First-principles data

Tl3P11 (#8) by r2SCAN meta-GGA -> bulk modulus 20 GPa